Computed values

Compound & Symmetry & Case & Method & Remark & Result \\
\hline
cubic Pt & Fm$\bar{3}$m, No. 225 & interstitial O at the 1/2⟨110⟩ 60° dislocation, Burgers vector b = 1/2⟨110⟩, ξ = ⟨110⟩, glide on (111), linear defect density of 1 per 8.3 Å & PBEsol & - & nearest-neighbor distance of O at the dislocation core 2.02 Å; Löwdin atomic charge of O at the dislocation core -0.66 e; separation between the most favourable binding site and the centre of the dislocation core 3.4 Å; excess Voronoi cell volume at its preferred segregation site in the solute-free core 4.6 % \\
polar orthorhombic Hf$_{0.5}$Zr$_{0.5}$O$_2$ (space group Pca2₁) & - & (011)-oriented film at -1% epitaxial strain, biaxial, one Hf$_{16}$Zr$_{16}$O$_{64}$ special quasirandom structure, uniform switching through the t-phase & HSE06 on r2SCAN+rVV10 geometries & not checked against measurements & polarization switching barrier 57.0 meV per formula unit \\
amorphous Ga-Zn oxide (Ga:Zn = 1:1) & - & O atom (bonded to 3 Ga; 2.85 Å from the defect) at an O vacancy holding one H (charge +1; as H on metal; the missing O was bonded to 2 Ga and 1 Zn; nearest metals Ga at 1.6 Å, Ga at 2.0 Å, Zn at 2.5 Å, Zn at 3.1 Å and Zn at 3.3 Å) & r2SCAN & not checked against measurements; a learned potential made the glass; without the cell's charged background, about 0.2 eV higher per unit of positive charge; with the core hole its sign may differ & initial-state ΔBE(O 1s) vs. the O mean in the defect-free film 0.31 eV; initial-state ΔBE(O 1s) vs. the same atom without the defect 0.16 eV \\
Al4Sb3As & P-43m & O on As's site, an ordered alloy & r2SCAN+rVV10 with HSE06 band edges & this method missed its lab check on levels & zero-phonon line for hole capture in charge state -1 0.77 eV; E$_{rel}$ (h⁺ capture at q = -1) 0.54 eV; mean phonon energy of the q → q + 1 hole-capture transition with q = -1 13 meV; lower bound on the Huang–Rhys factor S for hole capture in charge state -1 42.6; classical energy barrier for hole capture by multiphonon emission at charge -1 0.02 eV \\
4H-SiC & P63mc & Sc on Si's site next to interstitial O, 4H polytype, charge +1, C1 but nearly Cs symmetry & r2SCAN & the ground state's spin is unsure & oxygen–carbon bond distance in the defect center 1.371 Å; net integrated spin magnetization 2 μ_B \\
α-Al2O3 & R-3c & Ga on Al's site next to a vacancy of O, charge -1, spin 1/2, about C1 symmetry, nucleus: O with 3 Al at 1.82 to 1.91 Å and 1 Ga at 2.18 Å, 2.18 Å from the atom with the most spin & HSE06 & - & atomic p spin population ρ$_p$ (PAW sphere) 0.015 electrons \\
the first transition state in the aqueous oxidation of the Si-C bond of Si(OSiH3)(OH)2-CH3 (a cluster model of a low-k organosilicate) by H2SO5 & - & 3 further explicit waters, etchant at 1 mol/L, its parts already together, multistep oxidation; at this point: Si-O forms and H transfer & ωB97M-V/SMD//B3LYP-D4 & - & bond order (Wiberg) of the Si–C linkage to the departing fragment 0.80; intrinsic atomic orbital (IAO) charge on the Si center 1.80 e; leaving-carbon IAO charge -0.92 e; WBI of the forming Si–O bond 0.33 \\
tetragonal SrTiO$_3$ & I4/mcm, No. 140 & Tc$_{\mathrm{Ti}}$ defect, charge 0, spin 3/2, about C1 symmetry, nucleus: Ti with 6 O at 1.88 to 2.05 Å, 3.9 Å from the atom with the most spin, mean of 3 alike & DD-PBE0 on HSE06 geometries & not checked against measurements; some of the distortion may be the host's own & ⁴⁷Ti quadrupolar coupling constant 3.06 MHz \\
Mo(CH2CHCHCH2)(CH2CHCCH2) adsorbed on Mo(110) precovered with 8.0 O per nm² & - & 1.12 nm² cell & RPBE//rev-vdW-DF2 & the same calculation in rev-vdW-DF2 missed its lab check on clean surfaces; the layer rearranges into a higher form than its reference, and a lower one may exist; it binds differently on the clean surface & coverage-induced change in adsorption energy from the clean surface (positive if weaker) 2.16 eV \\
reaction IrO(cod)* → IrO* + cod* on Ir(100) & - & cod: 1,5-cyclooctadiene & harmonic transition-state theory on optB88-vdW//rev-vdW-DF2 & the same calculation in rev-vdW-DF2 missed its lab check on barriers; further bonds break past the saddle & log₁₀ of the forward rate constant k$_f$ (s⁻¹) at 200 °C -10.0; log₁₀ of the forward rate constant k$_f$ (s⁻¹) at 300 °C -5.8; log₁₀ of the forward rate constant k$_f$ (s⁻¹) at 400 °C -2.8; base-10 logarithm of the per-site reverse rate constant in s⁻¹ at 300 °C and unit coverages -13.4 \\
amorphous In-Ga-O with In:Ga = 1:5 & - & O atom (neighbours Ga at 1.85 Å (which has 4 O), Ga at 1.88 Å (4 O), Ga at 1.97 Å (4 O); 2.48 Å from the defect) at an O vacancy (charge +2; the missing O was bonded to 4 Ga; nearest metals Ga at 2.1 Å, Ga at 2.3 Å, Ga at 2.4 Å, Ga at 2.7 Å and Ga at 3.1 Å), broadening = 1 eV, energy calibrated to expt. ZnO peak & r2SCAN with half a core hole & such values missed their lab check; a learned potential made the glass; includes a lasting rearrangement of the glass & rising-edge energy at 0.25 Mb in the O K-edge absorption spectrum 532.75 eV; intensity-weighted mean energy of the O K-edge absorption (528–548 eV) 539.19 eV; location of the 1st of 2 maxima in the O K-edge absorption cross-section 537.0 eV; hν at the 2nd of 2 O K-edge absorption maxima 545.7 eV \\
triply charged cation [Ni(NH$_3$)$_5$(H$_2$O)]³⁺ in water & - & octahedral, spin multiplicity 2 & B3LYP-D4/C-PCM with no outer waters & - & largest harmonic vibrational wave number ν̃ 3815 1/cm \\
pristine TiN(100) & - & ordered monolayer of the sulfonic acid C18H38O3S (R-SO3H → RSO3* + ½ H2, R = octadecyl) & optB88-vdW on rev-vdW-DF2 geometries & not checked against measurements; a small difference, which magnifies errors & differential reaction energy per molecule from 3.20 to 3.74 molecules/nm² (negative = favorable) -4.4 eV; differential reaction energy per molecule from 3.74 to 4.48 molecules/nm² (negative = favorable) -5.7 eV \\
WOF$_4$* + Si* → WOF$_3$* + SiF* step on Si-terminated tetragonal WSi$_2$(112) bearing a Si precoverage of 14.5 atoms per nm² & - & lateral cell area: 1.24 nm² & RPBE//rev-vdW-DF2 & the surface itself rearranges; the layer rearranges into a higher form than its reference, and a lower one may exist; the search may have missed a lower arrangement of the layer; the clean surface was searched harder than the layer; it binds differently on the clean surface & ΔE$_a$,app (covered − clean), with gas-phase reference states 0.37 eV \\
ferroelectric orthorhombic (Pca2_1) Hf$_{0.5}$Zr$_{0.5}$O$_2$(111) sandwiched between short-circuited Pt(111) electrodes & - & 6 cation planes thick, ordered alloy, fcc Pt strained to fit the film, abrupt single-domain model, polarization counted from cubic fluorite, polarized from bottom to top, with one O vacancy just under cation plane 3 from the bottom (by its place in the cubic fluorite), on a site that is fourfold in the bulk, one per 45 Å², neutral cell, planes counted from the interface that the polarization points away from & r2SCAN+rVV10 & not checked against measurements; an electrode reconstructed & layer-resolved density of states at E$_F$ for cation layer 1 0.050 per eV per cation; layer-resolved density of states at E$_F$ for cation layer 2 0.0034 per eV per cation; layer-resolved density of states at E$_F$ for cation layer 3 0.00014 per eV per cation; layer-resolved density of states at E$_F$ for cation layer 4 0.00014 per eV per cation; layer-resolved density of states at E$_F$ for cation layer 5 0.0026 per eV per cation; layer-resolved density of states at E$_F$ for cation layer 6 0.043 per eV per cation \\
gaseous IrI(CO) & - & name: carbonyliodoiridium & G0W0@ωB97X-D3(BJ)//ωB97X-D3(BJ) & not checked against measurements; a ground state's spin is unsure & IE of occupied level 1, numbered from the top with degenerate levels merged 8.9 eV; IE of occupied level 2, numbered from the top with degenerate levels merged 9.1 eV; IE of occupied level 3, numbered from the top with degenerate levels merged 9.9 eV; IE of occupied level 4, numbered from the top with degenerate levels merged 10.5 eV; IE of occupied level 5, numbered from the top with degenerate levels merged 11.0 eV; IE of occupied level 6, numbered from the top with degenerate levels merged 11.0 eV \\